Si₃N₄ with an overlayer of SiO₂, N vacancy with added Cl (charge +2; 1.9 Å into the amorphous SiO2 from the interface; nearest its centre are Cl at 0.0 Å, Si at 2.1 Å and Si at 2.2 Å) in a stack | PBEsol on HSE06 geometries (remark: atoms' shifts narrowly missed their lab check; one small model of the interface; atoms move off their sites) | initial-state Si 2p binding energy shift due to the defect, for a single atom 2.1 Å from the defect centre 2.04 eV | initial-state Si 2p binding energy shift due to the defect, for a single atom 2.2 Å from the defect centre 2.00 eV | initial-state O 1s binding-energy shift caused by the defect (one atom 2.8 Å from the defect's centre, the 4th highest in value of 4 sorts there) 1.14 eV | change in O 1s binding energy on introducing the defect (initial-state model, single-atom value, 3rd highest among 4 kinds of site 2.8 Å from the defect centre) 1.39 eV | defect-induced O 1s core-level binding energy shift (initial-state approximation, single atom at 2.8 Å from the defect centre, 2nd highest in value of 4 groups there) 1.58 eV | initial-state ΔBE(O 1s) due to the defect (single atom, highest ΔBE of 4 site types 2.8 Å from defect center) 1.67 eV
SiO2 on the polar faces of 4H-SiC, C vacancy (charge +2; 6.4 Å into the 4H-SiC from the interface at the Si face (0001) of 4H-SiC; nearest its centre are Si at 2.0 Å, Si at 2.0 Å and Si at 2.0 Å) in a stack | PBEsol on HSE06 geometries (remark: atoms' shifts narrowly missed their lab check; one small model of the interface) | mean initial-state Si 2p core-electron binding energy shift (ΔCEBE) induced by the defect on 3 atoms lying 2.0 Å from its centre 1.35 eV | initial-state Si 2p binding energy shift due to the defect, for a single atom 2.1 Å from the defect centre 1.42 eV | mean initial-state C 1s core-electron binding energy shift (ΔCEBE) induced by the defect on 2 atoms lying 3.0 Å from its centre 0.99 eV | mean initial-state C 1s core-electron binding energy shift (ΔCEBE) induced by the defect on 10 atoms lying 3.1 Å from its centre 0.99 eV | initial-state Si 2p binding energy shift due to the defect, for a single atom 3.2 Å from the defect centre 0.84 eV
HfO₂ on (001)-oriented Si, Si dangling bond (backed by three Si) (charge -1; 0.3 Å into the Si from the interface; nearest its centre are Si at 0.0 Å, Si at 2.4 Å and Si at 2.4 Å) in a stack | PBEsol on HSE06 geometries (remark: atoms' shifts narrowly missed their lab check; one small model of the interface) | initial-state Si 2p binding energy shift due to the defect, for a single atom 0.0 Å from the defect centre -0.74 eV | average initial-state Si 2p BE shift due to the defect for the 2 atoms in the lower-valued of 2 groups 2.4 Å from its center -0.29 eV | initial-state ΔBE(Si 2p) due to the defect (single atom, higher ΔBE of 2 site types 2.4 Å from defect center) -0.12 eV | initial-state Hf 4f binding energy shift due to the defect, for a single atom 3.1 Å from the defect centre -0.03 eV | initial-state O 1s binding energy shift due to the defect, for a single atom 3.2 Å from the defect centre -0.23 eV | initial-state Si 2p binding energy shift due to the defect, for a single atom 3.6 Å from the defect centre -0.24 eV
SiO₂-capped Si₀.₅Ge₀.₅(001) pseudomorphically strained to silicon, Si dangling bond (backed by two Si and one Ge, a model of the Pb1 centre) (charge -1; 0.7 Å into the Si0.5Ge0.5 from the interface; nearest its centre are Si at 0.0 Å, Si at 2.3 Å and Si at 2.3 Å) in a stack | PBEsol on HSE06 geometries (remark: atoms' shifts narrowly missed their lab check; one small model of the interface; the alloy is an ordered stand-in) | initial-state Si 2p binding energy shift due to the defect, for a single atom 4.0 Å from the defect centre -0.31 eV | initial-state contribution to the defect-induced Ge 2p binding-energy shift ΔEB of an individual atom 4.0 Å from the defect center (algebraically lower of 2 distinct shifts at that distance) -0.38 eV | initial-state ΔBE(Ge 2p) due to the defect (single atom, higher ΔBE of 2 site types 4.0 Å from defect center) -0.31 eV
Si3N4 on the polar faces of GaN, N vacancy (charge +3; 4.0 Å into the amorphous Si3N4 from the interface at the N face (000-1) of GaN; nearest its centre are Si at 1.7 Å, N at 1.7 Å and N at 2.1 Å) in a stack | PBEsol on HSE06 geometries (remark: atoms' shifts narrowly missed their lab check; one small model of the interface) | initial-state Si 2p binding energy shift due to the defect, for a single atom 1.7 Å from the defect centre 2.00 eV | initial-state N 1s binding energy shift due to the defect, for a single atom 1.7 Å from the defect centre 1.17 eV | initial-state N 1s binding energy shift due to the defect, for a single atom 2.1 Å from the defect centre 2.88 eV | initial-state N 1s binding energy shift due to the defect, for a single atom 2.2 Å from the defect centre 1.66 eV | initial-state contribution to the defect-induced Si 2p binding-energy shift ΔEB of an individual atom 2.3 Å from the defect center (algebraically lower of 2 distinct shifts at that distance) 1.14 eV | initial-state ΔBE(Si 2p) due to the defect (single atom, higher ΔBE of 2 site types 2.3 Å from defect center) 1.22 eV
coherently strained Si₀.₅Ge₀.₅ on (001) silicon, Si vacancy (charge 0; 3.5 Å into the Si0.5Ge0.5 from the interface; nearest its centre are Ge at 2.0 Å, Si at 2.0 Å and Si at 2.0 Å) in a stack | PBEsol on HSE06 geometries (remark: atoms' shifts narrowly missed their lab check; one small model of the interface) | initial-state Si 2p binding energy shift due to the defect, for a single atom 3.6 Å from the defect centre 0.26 eV | mean initial-state Ge 2p core-electron binding energy shift (ΔCEBE) induced by the defect on 4 atoms lying 3.9 Å from its centre -0.07 eV | mean initial-state Si 2p core-electron binding energy shift (ΔCEBE) induced by the defect on 3 atoms lying 3.9 Å from its centre -0.09 eV | initial-state Si 2p binding energy shift due to the defect, for a single atom 4.0 Å from the defect centre -0.09 eV | initial-state Ge 2p binding energy shift due to the defect, for a single atom 4.4 Å from the defect centre -0.02 eV
SiO₂ on Si(001) under 1.5% biaxial tensile strain, Si vacancy (charge +2; 2.1 Å into the Si from the interface; nearest its centre are Si at 0.8 Å, O at 1.1 Å and O at 2.3 Å) in a stack | PBEsol on HSE06 geometries (remark: atoms' shifts narrowly missed their lab check; one small model of the interface; atoms move off their sites) | initial-state Si 2p binding energy shift due to the defect, for a single atom 0.8 Å from the defect centre 0.93 eV | initial-state O 1s binding energy shift due to the defect, for a single atom 1.1 Å from the defect centre 0.68 eV | initial-state O 1s binding energy shift due to the defect, for a single atom 2.3 Å from the defect centre 0.68 eV | initial-state Si 2p binding energy shift due to the defect, for a single atom 2.4 Å from the defect centre 1.19 eV | initial-state Si 2p binding energy shift due to the defect, for a single atom 2.5 Å from the defect centre 0.30 eV | initial-state Si 2p binding energy shift due to the defect, for a single atom 2.6 Å from the defect centre 0.36 eV
ZrO₂ on Si(001) with an interfacial SiO₂ layer, interstitial H (charge +1; 0.9 Å into the Si from the Si/SiO2 interface at the channel's upper face; nearest its centre are H at 0.0 Å, Si at 1.6 Å and Si at 1.6 Å) in a stack | PBEsol on HSE06 geometries (remark: atoms' shifts narrowly missed their lab check; one small model of the interface) | mean initial-state Si 2p core-electron binding energy shift (ΔCEBE) induced by the defect on 2 atoms lying 1.6 Å from its centre 1.04 eV | initial-state O 1s binding energy shift due to the defect, for a single atom 2.4 Å from the defect centre 0.77 eV | initial-state O 1s binding energy shift due to the defect, for a single atom 2.5 Å from the defect centre 0.80 eV | mean initial-state Si 2p core-electron binding energy shift (ΔCEBE) induced by the defect on 2 atoms lying 3.1 Å from its centre 0.32 eV | initial-state O 1s binding energy shift due to the defect, for a single atom 3.2 Å from the defect centre 0.36 eV | initial-state contribution to the defect-induced Si 2p binding-energy shift ΔEB of an individual atom 3.2 Å from the defect center (algebraically lower of 2 distinct shifts at that distance) 0.38 eV
a-HfO₂ on a-SiO₂, interstitial H (charge -1; 1.5 Å into the amorphous SiO2 from the interface; nearest its centre are H at 0.0 Å, Si at 1.5 Å and O at 2.4 Å) in a stack | PBEsol on HSE06 geometries (remark: atoms' shifts narrowly missed their lab check; one small model of the interface) | initial-state contribution to the defect-induced Si 2p binding-energy shift ΔEB of an individual atom 3.4 Å from the defect center (algebraically lower of 2 distinct shifts at that distance) -0.27 eV | initial-state ΔBE(Si 2p) due to the defect (single atom, higher ΔBE of 2 site types 3.4 Å from defect center) -0.11 eV | initial-state O 1s binding energy shift due to the defect, for a single atom 3.4 Å from the defect centre -0.08 eV | initial-state Hf 4f binding energy shift due to the defect, for a single atom 3.4 Å from the defect centre -0.08 eV